DFT results

the aqueous equilibrium [WO4]²⁻ + C6H6O2 ⇌ [WO3(C6H4O2)(H2O)]²⁻ (ligand, in any protonation state: catecholate) was studied in LC-ωPBE-D3(BJ)/SMD//B3LYP-D4 with no outer waters (remark: not checked against measurements, and ωB97M-V/SMD's mean absolute error on binding constants is 8.1 log units), where its logarithm of the equilibrium constant (log_10 K) at 25 °C equals 1.7.

cubic Ag [Fm-3m, no. 225] ((110)[1-10] shear loading, all other σij = 0) was studied in r2SCAN meta-GGA, where its minimum phonon frequency over q-points commensurate with a small supercell at a shear strain of 12.2% (excluding acoustic modes at Γ, imaginary given as negative) equals 1.40 THz.

Within HSE06 ΔSCF on r2SCAN geometries, Ga on Hf's site next to interstitial H in HfZrO4 [Pc] (polar orthorhombic phase, Hf and Zr in alternate (001) planes, charge -2, atom: Hf with 1 H at 1.98 Å and 7 O at 2.06 to 2.47 Å, 2.0 Å from the defect) (remark: such values missed their lab check, which had only other elements; the frozen core may make Hf's shifts 10 to 20% too large) is found to have a Hf 4f binding energy shift with respect to the pristine bulk of -0.46 eV.

Within HSE06 hybrid DFT, an oxygen–hafnium divacancy (VO–VHf) in o-HfO2 [Pca2_1, no. 29] (charge -3, spin 1/2, on the O site with 3 Hf at a mean 2.10 Å, about C1 symmetry, nucleus: O with 4 Hf at 2.11 to 2.30 Å, 2.22 Å from the atom with the most spin) (remark: the electron may be partly the host's own) is found to have a spin-up minus spin-down p occupation in the atom's PAW sphere of 0.020 electrons.

barium-doped ZrO2 in the polar Pca2_1 phase, Ba on 6.25% of cation sites with compensating V_O on 3.12% of O sites ((111) film, in-plane biaxial strain +2%, a single quasi-random Zr30Ba2O62 configuration) was studied in GGA-PBEsol (remark: not checked against measurements; the polar phase is strongly distorted), where its tr(ε^S)/3 (static, relative) equals 32.7, its κ along the surface normal of the film (static, fixed strain) equals 32.0, its mean high-frequency relative permittivity equals 5.39, its static dielectric constant for E ∥ a (long axis), clamped cell equals 25.0, its ε22(0), electronic plus ionic, at fixed strain equals 32.2 and its static dielectric constant along the polar c axis at fixed strain equals 41.0.

Within HSE06 hybrid DFT, Ga migration by the vacancy mechanism in wurtzite ZnO [P63mc] (path: the lowest for long-range travel within one plane, on Zn's site, paired with a vacancy of Zn, charge -1) (remark: a rival form or path lies close; not checked against measurements) is found to have a pressure derivative of the migration barrier, dE_m/dP of -6.4 Å3, a slope of migration energy vs. tensile biaxial strain in the (001) plane of 103 meV/%, a lower limit over orientations of the slope of hopping barrier versus tensile strain, uniaxial loading along [100] of -14 meV/% and a highest change in migration barrier per unit tensile strain over all orientations, uniaxial stress along [100] of 95 meV/%.

the reaction Al(N(CH3)2)Cl2* → Al(N(CH3)2)Cl* + Cl* on Al/Sc-terminated Al3Sc(111) was studied in optB88-vdW//rev-vdW-DF2 (remark: this method puts whole depositions too far uphill), where its ΔE of reaction with adsorbates at infinite separation equals -0.01 eV.

Within r2SCAN+rVV10//rev-vdW-DF2, loss of one F atom from adsorbed SiF3N(CH3)2 to the surface, forming SiF2N(CH3)2* and F*, on Si-terminated MoSi2(112) in the tetragonal phase (remark: the same calculation in rev-vdW-DF2 missed its lab check) is found to have an activation barrier relative to the adsorbed reactant of 0.70 eV and an apparent activation barrier, referenced to the gas-phase reactant of -0.27 eV.

Within r2SCAN+rVV10, the reaction C5HF6O2* + H2 → Hhfac + H* at a full inhibitor layer of hexafluoroacetylacetone (enol) (bound by Hhfac + OH* → C5HO2F6* + H2O; 0.7 per nm²) on methylated a-SiO2 representing SiOCH, with surface densities of 2.8 nm⁻² for Si-CH3 and 1.4 nm⁻² for OH (supercell area of 1.45 nm²) (remark: one patch of a glass that a learned potential made; the slab may have a lower form) is found to have a QTAIM charge of the reacting Si atom at the transition state of 3.29 e.

Within HSE06 on r2SCAN+rVV10 geometries, a 5-layer stack of BN in Ab Ca Ab Ca Ab stacking (stacking order: bottom → top, anions: uppercase) (remark: not checked against measurements) is found to have an EC(M) − E_vac,top of -0.853 eV, a fraction of the CBM state localized on layer 1 from the bottom of 7 %, a fraction of the CBM state localized on layer 2 from the bottom of 20 %, a fraction of the CBM state localized on layer 3 from the bottom of 45 %, a fraction of the CBM state localized on layer 4 from the bottom of 20 % and a fraction of the CBM state localized on layer 5 from the bottom of 7 %.

hcp Ti was studied in r2SCAN meta-GGA (remark: not checked against measurements; the lattice has imaginary phonons at 295 K in one or more functionals), where its ballistic conductance per unit area across the (0001) plane equals 0.684 ×10¹⁵ S/m², its ballistic conductance per unit area across the (10-10) plane equals 0.593 ×10¹⁵ S/m², its ballistic conductance per unit area across the (11-20) plane equals 0.609 ×10¹⁵ S/m², its ballistic conductance per unit area across the (10-11) plane equals 0.619 ×10¹⁵ S/m² and its direction-averaged specific Sharvin conductance equals 0.630 ×10¹⁵ S/m².

The reaction H2 → H* + H* on disordered RuO2 on Ru(0001) with an OH density of 3.8 nm⁻² (ruthenium native-oxide model) (1.57 nm² surface unit cell, gas-phase pressure of 10 Pa) was studied in transition-state theory on r2SCAN+rVV10 (remark: this method missed its lab check on barriers; one patch of a glass that a learned potential made; the product can fall back, so it assumes a further step that takes 1 s; with estimated vibrations), where its log₁₀ of the net reaction rate per surface site (s⁻¹) at 150 °C, side reactions ignored equals -3.3, its log₁₀ of the net reaction rate per surface site (s⁻¹) at 250 °C, side reactions ignored equals -5.0, its log₁₀ of the net reaction rate per surface site (s⁻¹) at 350 °C, side reactions ignored equals -6.1 and its log₁₀ of the net reaction rate per surface site (s⁻¹) at 450 °C, side reactions ignored equals -6.9.

a free-standing rutile (P42/mnm) TiO2(100) slab with 6 cation layers (cell: 2×2, cell area: 54 Å², NH3 uptake: 3 per face per cell) was studied in one-shot HSE06 on r2SCAN+rVV10 orbitals and geometries (remark: not checked against measurements), where its surface energy σ (mean of both faces, relative to the crystal and free NH3 at 0 K) equals 0.1 J m⁻² and its adsorption energy per NH3 relative to the bare film (negative if favorable) equals -0.780 eV.

The reaction H(g) → H(surface) on initially clean RuAl(110) after adsorption of 1.0 H atoms per nm² (cell area 1.00 nm²) was studied in RPBE//r2SCAN+rVV10 (remark: r2SCAN+rVV10 missed its lab check; r2SCAN+rVV10's magnetism here may be an artefact), where its mean energy of reaction for building up this coverage from zero equals -2.80 eV.

a gas-phase oxidative-addition intermediate (reactants RhCl(CO)2 + H2, product RhH2Cl(CO)2) (singlet state, after bond formation but before bond cleavage) was studied in ωB97X-D3(BJ), where its entropy relative to the separated reactants at 298 K and 1 bar equals -111.0 J/(mol K) and its sum of Hirshfeld atomic charges Σq over the fragment from reactant 1 equals -0.10 e.

Within rev-vdW-DF2, SiN(C(CH3)(NCH(CH3)2))(CH(CH3)2) on Cu(111) (remark: this method missed its lab check) is found to have an E_form using CH4, NH3, SiH4 and H2 gases as references of 5.65 eV.